Computed values

1. CoSi(100) slab with one Ir atom substituted at the Si site 4.4 Å below its Co/Si-terminated surface: rev-vdW-DF2 z(Ir) − z(top atoms of clean surface) -4.32 Å, off-site displacement of Ir 0.13 Å, nearest Ir–Co separation 2.52 Å, nearest Ir–Si separation 2.57 Å, Bader charge of the iridium atom -0.77 e, maximum displacement of the host atoms 0.34 Å
2. ZrCp(NMe2)3 adsorbed on hydroxylated rutile SnO2(110), with 4.7 terminal OH and 4.7 bridging OH per nm², coverage 0.78 per nm², intact: RPBE-D3//r²SCAN+rVV10 (remark: not checked against measurements; the gap nearly closes, so it's sensitive to the cell and method; depends on the slab's thickness; at best metastable, as a reacted form is lower in r2SCAN+rVV10) energy of adsorption, negative when adsorption is favorable -0.92 eV
3. gallium antimonide GaSb, Zn_Ga–Va_Sb pair, lowest formation energy configuration for each q: DD-r²SCAN (remark: not checked against measurements) lowest eigenvalue of the elastic dipole tensor in charge state +2, with the Fermi level at the VBM (positive for lattice expansion) 7.3 eV, median eigenvalue of Pij for q = +2 and EF = Ev (positive = lattice expansion) 9.7 eV, maximum principal elastic dipole, charge +2, EF − E_VBM = 0 (positive for expansion) 9.7 eV
4. Zn at the Σ7 (321)[-111] symmetric tilt grain boundary in fcc Rh, substituting for Rh, 3.7 solute atoms per nm²: PBEsol + Landauer transport (remark: the same calculation in r2SCAN missed its lab check on pure metals' clean boundaries; may not be converged) change in specific resistance relative to the clean grain boundary -0.018 fΩ m², Sharvin-corrected specific resistance 0.489 fΩ m², 1 − T̄ (T̄ = mean electron transmission probability) 52.8 %, Landauer conductance per unit cross-sectional area 1.081 ×10¹⁵ S/m²
5. β-PbF2(111) surface, reaction Pb* + 2 F* + 2 Al(CH3)3(g) → Pb vacancy + Pb(CH3)2(g) + 2 AlF(CH3)2(g) at a top Pb atom (originally bonded to 7 F), 1.35 nm² surface cell: ωB97M-V//r²SCAN+rVV10 (remark: r2SCAN+rVV10 missed its lab check on which materials etch; may include a rearrangement of the surface; the vacancy's form may be peculiar to r2SCAN+rVV10) total reaction energy per atom removed 1.58 eV
6. amorphous indium gallium zinc oxide with an atomic ratio of In:Ga:Zn = 1:4:1, Ga atom (bonded to 5 O; 3.66 Å from the defect) at an O vacancy holding two H (charge 0; as two H on metals; the missing O was bonded to 3 Ga; nearest metals Ga at 2.1 Å, Ga at 2.3 Å, Ga at 2.9 Å, Zn at 3.0 Å and Ga at 3.2 Å): r²SCAN (remark: not checked against measurements; a learned potential made the glass; includes a lasting rearrangement of the glass; with the core hole its sign may differ) Ga 1s binding energy shift without final-state effects, relative to the Ga average in the defect-free film -0.14 eV, initial-state ΔBE(Ga 1s) vs. the same atom without the defect 0.09 eV
7. amorphous TeO2, reaction Te-O + NH3 → Te-NH2 + H-O of one molecule with one Te-O bond, at one 2.12 Å bond picked for a low product, with the attacked Te bonded to 4 O, and the leaving O to 2 Te at an angle of 141° to the bond: PBE0-D3(BJ) on r²SCAN+rVV10 geometries (remark: a learned potential made the glass; the highest of 2 saddles) calculated E_LUMO − E_HOMO at Γ for the TS cell 4.39 eV
8. gaseous Si(nPr)(OMe), name: methoxo(propyl)silicon: G0W0@ωB97X-D3(BJ)//ωB97X-D3(BJ) negative of the energy of occupied level 7 relative to vacuum, counted from the highest, degenerate levels grouped 13.1 eV, negative of the energy of occupied level 8 relative to vacuum, counted from the highest, degenerate levels grouped 14.0 eV, negative of the energy of occupied level 9 relative to vacuum, counted from the highest, degenerate levels grouped 15.1 eV, negative of the energy of occupied level 10 relative to vacuum, counted from the highest, degenerate levels grouped 15.2 eV, negative of the energy of occupied level 11 relative to vacuum, counted from the highest, degenerate levels grouped 15.9 eV, negative of the energy of occupied level 12 relative to vacuum, counted from the highest, degenerate levels grouped 17.3 eV
9. Ba-doped monoclinic Hf0.5Zr0.5O2 (P21/c) with Ba on 3.12% of cation sites and charge-compensating vacancies on 1.56% of O sites, lattice-matched to the polar phase's (111) plane under +3% biaxial strain, own minimum-energy orientation, cation disorder from a single Zr16Hf15BaO63 SQS: PBEsol (remark: not checked against measurements) energy referenced to the polar Pca21 film -48.3 meV per formula unit
10. monoclinic HfO2 (space group P2_1/c), Zr_Hf–Va_O pair, charge -1, spin 1/2, on the O site with 4 Hf at a mean 2.20 Å, about C1 symmetry, nucleus: Hf with 7 O at 2.05 to 2.26 Å, 3.41 Å from the atom with the most spin: DD-PBE0 on HSE06 geometries (remark: hardly checked against measurements for such a metal; the orbital term is left out, and may be large; the isotropic part lacks core polarization) ¹⁷⁷Hf Fermi contact hyperfine interaction 7.92 MHz, axial part (A∥ − A_iso)/2 of the ¹⁷⁷Hf hyperfine tensor -0.19 MHz
11. intermetallic ScAl (space group Pm-3m), Va_Al^{0}: r²SCAN (remark: not checked against measurements) defect formation energy with the Al chemical potential set to bulk Al 1.44 eV
12. molybdenum carbide Mo2C (space group Pbcn), Ag diffusion by exchange with a vacancy, replacing molybdenum, paired with a molybdenum vacancy, with a < c < b: r²SCAN (remark: this method missed its lab check) Q at fixed vacancy concentration 2.52 eV